Within PBEsol, an atomically thin sheet of scandium aluminate (remark: doubtful) is found to have an electron affinity (EA) of 5.7 eV.
An atomically thin sheet of ordered In₀.₅Ga₀.₅Se (+1% biaxial strain in its plane) was studied in BLYP, where its electron affinity (EA) equals 4.7 eV.
An atomically thin sheet of BiSbTe₃ was studied in LDA, where its electron affinity (EA) equals 4.5 eV.
An atomically thin sheet of MgZnPI (+1% uniaxial strain in its plane, at right angles to a shortest lattice vector) was studied in PW91 (remark: doubtful), where its electron affinity (EA) equals 2.2 eV.
A sheet of ZrSSe (+0.5% biaxial strain in its plane) was studied in HSE06@PBE (remark: doubtful), where its electron affinity (EA) equals 4.7 eV.
Within PBE, an atomically thin sheet of HfPtSSe₃ (remark: doubtful) is found to have an electron affinity (EA) of 4.8 eV.
Within r2SCAN0, a sheet of MnBr2 (+0.5% biaxial strain in its plane) is found to have an electron affinity (EA) of 2.4 eV.
Within HSE06@PBE, an atomically thin sheet of germanium monosulfide is found to have an electron affinity (EA) of 3.1 eV.
An atomically thin sheet of BiInSe₃ was studied in PBEsol+D3 (remark: doubtful), where its electron affinity (EA) equals 4.6 eV.
Within PBE, an atomically thin sheet of Sn₃Se₄S₂ (+2% uniaxial strain in its plane, at right angles to a shortest lattice vector) is found to have an electron affinity (EA) of 5.4 eV.
Within r2SCAN, an atomically thin sheet of CrMoO₆ (remark: doubtful) is found to have an electron affinity (EA) of 7.8 eV.
An atomically thin sheet of SnAsSe (on the lattice of GeAsSe) was studied in HSE06@PBE, where its electron affinity (EA) equals 3.4 eV.
An atomically thin sheet of MoSeTe (+2.4% biaxial strain in its plane) was studied in PBEsol (remark: doubtful), where its electron affinity (EA) equals 4.4 eV.
Within WC, an atomically thin sheet of ordered InSe₀.₅S₀.₅ is found to have an electron affinity (EA) of 4.4 eV.
Within LDA, a sheet of Zr3S2Se4 is found to have an electron affinity (EA) of 5.4 eV.
Within HSE03, an atomically thin sheet of PdTa₂S₅ (on the lattice of PdTa2Se5) is found to have an electron affinity (EA) of 5.3 eV.
A sheet of SrBi2Se4 was studied in revPBE+D3, where its electron affinity (EA) equals 4.8 eV.
Within r2SCAN, an atomically thin sheet of indium monoselenide is found to have an electron affinity (EA) of 4.4 eV.
Within PBEsol+D3, a sheet of Bi2InSbTe6 (remark: doubtful) is found to have an electron affinity (EA) of 4.6 eV.
An atomically thin sheet of ZrAsBr (+4% biaxial strain in its plane) was studied in PBEsol (remark: doubtful), where its electron affinity (EA) equals 4.6 eV.
An atomically thin sheet of Sb₂AsPO₈ was studied in HSE06@PBE (remark: doubtful), where its electron affinity (EA) equals 2.4 eV.
Within PBEsol, an atomically thin sheet of NiClI (+1% biaxial strain in its plane) (remark: doubtful) is found to have an electron affinity (EA) of 5.9 eV.
A sheet of SnO (+1% biaxial strain in its plane) was studied in PBEsol, where its electron affinity (EA) equals 2.5 eV.
Within PBE, an atomically thin sheet of indium monotelluride (on the lattice of InSe) is found to have an electron affinity (EA) of 3.6 eV.
An atomically thin sheet of germanium disulfide was studied in WC, where its electron affinity (EA) equals 4.1 eV.
A sheet of Sb3GaSe4Te2 (+0.5% biaxial strain in its plane) was studied in HSE06@PBE (remark: doubtful), where its electron affinity (EA) equals 4.5 eV.
Within PBE, a sheet of CaZnCl4 (on the lattice of CaCdCl4) is found to have an electron affinity (EA) of 4.1 eV.
An atomically thin sheet of ordered W₀.₅Mo₀.₅S₁.₂₅Se₀.₇₅ (+2.4% uniaxial strain in its plane, at right angles to a shortest lattice vector) was studied in HSE06@PBE (remark: doubtful), where its electron affinity (EA) equals 3.5 eV.
An atomically thin sheet of BiSbS₃ was studied in PBEsol (remark: doubtful), where its electron affinity (EA) equals 5.3 eV.
An atomically thin sheet of BiSb₅Se₂Te₇ was studied in LAK (remark: doubtful), where its electron affinity (EA) equals 4.3 eV.
Within PBE, an atomically thin sheet of indium(III) bromide is found to have an electron affinity (EA) of 4.5 eV.
Within LAK, an atomically thin sheet of tungsten ditelluride is found to have an electron affinity (EA) of 3.6 eV.